Simulation summary

Pt4La2GeAs3 (P-4m2) | r2SCAN meta-GGA | main component V_zz of the EFG tensor at La: 1.69 ×10²¹ V/m² | (V_xx − V_yy)/V_zz at the La site: 0.57 | absolute value of eQV_zz/h at the lanthanum nucleus: 8.40 MHz | highest pure quadrupole resonance frequency of lanthanum: 1.74 MHz | main component V_zz of the EFG tensor at Ge: -7.70 ×10²¹ V/m² | (V_xx − V_yy)/V_zz at the Ge site: 0.00
C14H8I2N4 (P21/c) | r²SCAN+rVV10 shifted to the HSE06 gap | n (λ = 589 nm, E at 36° to a): 1.60 | refractive index n_b at 589 nm: 2.05 | n(589 nm) at 27° from c: 2.06
CuNi6Sb (P-6m2) | r2SCAN meta-GGA | average QTAIM charge of Ni: -0.07 e | average QTAIM charge of Cu: 0.05 e | average QTAIM charge of Sb: 0.35 e
AuIr2Zr2 (P4/mbm) | r2SCAN meta-GGA | ρλ along the worst axis: 20.3 ×10⁻¹⁶ Ω m²
Sr4AsSe2Cl (I4/mmm) | HSE06 hybrid DFT | computed electronic band gap: 1.9 eV
Al7Au4Y3 (C2/m) | r2SCAN meta-GGA | formation energy: -0.8 eV/atom
Pd2La2GeSb (P-6m2) | r2SCAN meta-GGA | position of the reflectivity dip: 550 nm | dip reflectance: 32 %
Zn2Nb4C (Fd-3m) | r2SCAN meta-GGA | avg. Bader vol. (Nb): 15.4 Å3 | avg. Bader vol. (Zn): 15.5 Å3 | avg. Bader vol. (C): 12.0 Å3
BaSr3Te4 (Pm-3m) | r²SCAN+rVV10 | bulk modulus B_0: 35 GPa
HfZnTeO6 (P-31c) | r2SCAN meta-GGA | electron mass m* in the basal (ab) plane: 0.38 m0 | conduction-band effective mass along c: 0.52 m0
Fe5O2F8 (P21) | r²SCAN+U | formation energy: -2.3 eV/atom
GaPd3Mg2 (Cmmm) | r2SCAN meta-GGA | Pd 4d PDOS per atom integrated over occupied states: 9.5 | E_F-referenced center of mass of the occupied Pd 4d partial DOS: -3.42 eV | Ga 4s PDOS per atom integrated over occupied states: 1.2 | E_F-referenced center of mass of the occupied Ga 4s partial DOS: -7.21 eV | Ga 4p PDOS per atom integrated over occupied states: 2.5 | E_F-referenced center of mass of the occupied Ga 4p partial DOS: -3.63 eV
SrBaGe (Pnma) | r2SCAN meta-GGA | cell volume per atom: 36 Å³ per atom
AlCoHf (P-62m) | r2SCAN meta-GGA | reflectance at 450 nm: 53 % | reflectance at 550 nm: 58 % | reflectance at 633 nm: 56 % | reflectance at 650 nm: 55 %
Ir5WV4 (P4/mmm) | r2SCAN meta-GGA | imaginary part of the interband dielectric function at 3 eV: 28 | imaginary part of the interband dielectric function at 5 eV: 12
CrK2F5 (Pnma) | r²SCAN+U | main component V_zz of the EFG tensor at Cr: -2.77 ×10²¹ V/m² | (V_xx − V_yy)/V_zz at the Cr site: 0.05 | absolute value of eQV_zz/h at the chromium nucleus: 10.0 MHz | highest pure quadrupole resonance frequency of chromium: 5.02 MHz
SrAg2GaS4 (I-42m) | r2SCAN meta-GGA | plasma frequency ω_p: 2.16 eV | r.m.s. Fermi speed: 2.92 ×10⁵ m/s | ρλ: 35.8 ×10⁻¹⁶ Ω m² | minimum plasma energy ħω_p: 1.55 eV | maximum plasma frequency: 2.41 eV | resistivity–mean free path product along the best axis: 30.9 ×10⁻¹⁶ Ω m²
GaZnMg14 (Amm2) | r2SCAN meta-GGA | formation energy: 0.0 eV/atom
PbKBr3 (R3c) | r²SCAN+rVV10 | energy above the convex hull: 41 meV/atom | energy of cohesion: 3.10 eV/atom | density: 4.33 g/cm³ | formation energy with SOC: -1.345 eV/atom
Ca2CoRhSn4 (Amm2) | r2SCAN meta-GGA | Fermi-level DOS including spin-orbit effects: 0.42 per eV per atom
TaHf3B4 (Pm) | r2SCAN meta-GGA | bare conduction-electron plasma energy E_p: 4.66 eV | lowest principal unscreened plasma frequency: 3.48 eV | lowest plasmon energy ħω_pl: 21.18 eV | percentage of solar radiation absorbed by an opaque slab: 50 % | VLT (10 nm film): 26 % | spectral extent of optical hyperbolicity: 0.00 eV
BaCu2F8 (C2) | r2SCAN meta-GGA | Ba 5p PDOS per atom integrated over occupied states: 6.0 | Ba 5p-band center vs. VBM (occupied states): -9.14 eV | Cu 3d PDOS per atom integrated over occupied states: 8.8 | Cu 3d-band center vs. VBM (occupied states): -2.24 eV | F 2p PDOS per atom integrated over occupied states: 5.6 | F 2p-band center vs. VBM (occupied states): -2.29 eV
Ga2ZnPdCa (I-4m2) | r2SCAN meta-GGA | average interband ε₂ between 800 and 2500 nm: 27
HgSe (P42/mnm) | r²SCAN+rVV10 | mercury 5d density of states at the Fermi energy per eV per mercury atom: 0.001 | selenium 4p density of states at the Fermi energy per eV per selenium atom: 0.009